{"compound": "Sn2GeSi2", "space_group": "#44", "system": "In at the Si position (InSi) (site 4 of 4), 12.5% In", "method": "SCAN", "density of states within about 0.4 eV of the Fermi energy [states/eV per atom]": 0.136}
{"compound": "RuPdGa2", "space_group": "Fm-3m", "system": "(110) surface, 4.3 Å film", "method": "PET-OMat-S (machine-learned potential)", "E_surf [J m⁻²]": 1.14}
{"compound": "ScAg3As2O8", "space_group": "C2/m", "system": "N substituting for O (site 1 of 3), 1 in 16", "method": "LDA", "net spin magnetic moment per cell [Bohr magnetons]": 1, "maximum spin magnetic moment on a single atom [Bohr magnetons]": 0.790}
{"compound": "In2Ga4PSb5", "space_group": "#156", "system": "Sn at the Sb position (SnSb) (site 2 of 5), 5% Sn", "method": "PBE0", "remark": "doubtful", "net spin magnetic moment per cell [Bohr magnetons]": 0.500, "maximum spin magnetic moment on a single atom [Bohr magnetons]": 0.054}
{"compound": "TbPdIn", "space_group": "#189", "method": "HSE06", "net magnetic moment μ [μB per atom]": 2.12}
{"compound": "PdNi2Sn4", "space_group": "R-3m", "system": "(10-11) surface, 10.6 Å film", "method": "HISS", "remark": "doubtful: it includes the strain energy of another functional's geometry", "E_surf [J m⁻²]": 1.01}
{"compound": "ε-In2S3", "system": "(11-20) surface plane, 9.9 Å film", "method": "PBEsol+D3(BJ)", "electron affinity χ [eV]": 5.53}
{"compound": "Zn2InPN4", "space_group": "#31", "method": "HSE06", "computed largest eigenvalue gap in the neighborhood of the Fermi level [eV]": 2.846, "computed energy of the lowest unoccupied state relative to the highest occupied state [eV]": 2.846}
{"compound": "CaMgAuIn", "system": "(110) film, about 12 Å thick (on the ordered crystal's own axes), with Al for the outermost In", "method": "r2SCAN", "density of states within about 0.2 eV of the Fermi energy [states/eV per atom]": 0.486}
{"compound": "MgTiNb2O8", "space_group": "C2", "system": "neutral Nb vacancy (4-fold site), 24-atom cell, from the pure elements", "method": "PBEsol", "formation energy E_f [eV]": 15.70}
{"compound": "GaAlS2Se", "space_group": "Cm", "system": "(010) surface, 9.3 Å film", "method": "r2SCAN+rVV10", "remark": "doubtful: the cells may differ in a second way, such as a distortion that only some of them made, so their differences needn't come from the stated change", "VBM depth below vacuum [eV]": 6.34}
{"compound": "WSTe", "system": "neutral vacant W site (VW) (12-fold site) in a sheet, 36-atom cell", "method": "HISS", "electron affinity χ [eV]": 4.69}
{"compound": "MgRhCoSi", "space_group": "#216", "method": "MACE-MPA-0 (machine-learned potential)", "longitudinal wave velocity of the polycrystalline aggregate [km/s]": 6.253, "polycrystalline transverse sound velocity [km/s]": 3.233, "θ_D from the mean sound velocity [K]": 461.7}
{"compound": "InGaTe2", "space_group": "P-3m1", "system": "sheet, 1 layer", "method": "optB88-vdW", "remark": "doubtful", "VBM depth below vacuum [eV]": 5.52}
{"compound": "SnGe2STe2", "space_group": "#156", "method": "HSE12s", "computed largest eigenvalue gap in the neighborhood of the Fermi level [eV]": 0.727, "computed energy of the lowest unoccupied state relative to the highest occupied state [eV]": 0.727}
{"compound": "Zr3MnAl3Si2", "space_group": "P-62m", "system": "(10-10) surface, 17.0 Å film", "method": "r2SCAN+rVV10", "E_surf [J m⁻²]": 1.89}
{"compound": "V7Ru", "space_group": "#139", "system": "(100) surface plane, 6.3 Å film", "method": "HSE12", "remark": "doubtful: it includes the strain energy of another functional's geometry", "E_surf [J m⁻²]": 3.11}
{"compound": "Al3B5N5P3", "space_group": "#8", "system": "neutral interstitial B (B_i), 32-atom cell", "method": "DD-PBE0", "remark": "doubtful", "net spin magnetic moment per cell [Bohr magnetons]": 0.500, "maximum spin magnetic moment on a single atom [Bohr magnetons]": 0.189}
{"compound": "SrNi3Si2", "space_group": "#194", "system": "neutral B in an interstitial position (B_i), 36-atom cell, from the pure elements", "method": "PBEsol", "remark": "doubtful", "formation energy E_f [eV]": 1.43}
{"compound": "CsRbTlBi", "space_group": "#44", "system": "(010) surface plane, 12.5 Å film", "method": "r2SCAN+SOC", "remark": "doubtful: it includes the strain energy of another functional's geometry", "E_surf [J m⁻²]": 0.22}
{"compound": "YScInAl", "space_group": "#216", "system": "neutral Al-on-Y antisite defect (AlY), 32-atom cell", "method": "TASK", "density of states within about 0.4 eV of the Fermi energy [states/eV per atom]": 0.462}
{"compound": "PdIn2", "space_group": "#12", "method": "PBEsol", "density of states within about 0.4 eV of the Fermi energy [states/eV per atom]": 0.376}
{"compound": "SrAg5", "space_group": "#216", "system": "Zr at the Sr position (ZrSr), 1 in 4", "method": "PBEsol", "energy of substitution [eV]": 1.14}
{"compound": "Zr", "space_group": "#225", "system": "(110) surface plane, 4.7 Å film", "method": "PBEsol+SOC", "E_surf [J m⁻²]": 1.82, "expt.": "Zr (α (hcp), P63/mmc): mean surface energy = 1.9 J/m²"}
{"compound": "TiNiAl2", "space_group": "P3m1", "system": "(11-20) surface, 5.6 Å film", "method": "HSE06", "density of states within about 0.2 eV of the Fermi energy [states/eV per atom]": 0.425}
{"compound": "In7As3Sb4", "space_group": "#12", "system": "Sn at the In position (SnIn) (next to 1 As and 5 Sb), 1 in 21", "method": "HSE06", "energy of substitution [eV]": 0.07}
{"compound": "Sn2Ge5Si9", "space_group": "P1", "system": "neutral Sn vacancy (next to 1 Ge and 3 Si), 32-atom cell, from the pure elements", "method": "TPSS", "remark": "doubtful: it includes the strain energy of another functional's geometry", "formation energy E_f [eV]": 1.25}
{"compound": "hexagonal La2O3", "space_group": "P-3m1", "system": "Cd substituting for La, 1 in 18", "method": "PBEsol", "unit cell dimension a [Å]": 3.905, "c-axis length [Å]": 6.036, "mean dopant–neighbour distance over the 7 closest atoms [Å]": 2.633, "change in cell volume per atom [%]": -0.143}
{"compound": "L12 TiPd3", "system": "Sn at the Ti position (SnTi), 1 in 8", "method": "r2SCAN", "energy of substitution [eV]": 0.67}
{"compound": "ZrF4", "space_group": "#68", "system": "sheet, 1 layer", "method": "r2SCAN+D3(BJ)", "electron affinity χ [eV]": 4.04}
{"compound": "InGa5Sb6", "space_group": "#3", "system": "P at the Sb position (PSb) (next to 3 Ga and 1 In), 1 in 12", "method": "r2SCAN0", "computed largest eigenvalue gap in the neighborhood of the Fermi level [eV]": 1.172, "computed energy of the lowest unoccupied state relative to the highest occupied state [eV]": 1.172}
{"compound": "Sc3AlO", "space_group": "#47", "method": "HSE06", "mean atomic volume [Å³ per atom]": 17.2}